Calculations on P21/c ZrO2 with 3.12% of the cations replaced by Si (stress-free, one quasi-random Zr31SiO64 cell) with HSE yield an εr^S (static, mean) of 18.8, an ε_min^S (static, smallest principal value) of 16.0, an intermediate principal low-frequency dielectric constant at constant strain, ionic plus electronic of 19.2 and a greatest principal value of the static relative permittivity tensor at zero strain change of 21.1.
Calculations on P21/c-phase HfO2 doped with tantalum (12.5% of cation sites), charge-balanced by cation vacancies (3.12% of cation sites) (stress-free, one quasi-random Hf27Ta4O64 cell) with r2SCAN+rVV10 (remark: not checked against measurements) yield a shortest cell edge in the pseudocubic setting of 5.073 Å, an intermediate pseudocubic lattice parameter of 5.172 Å and a length of the longest pseudocubic cell edge of 5.238 Å.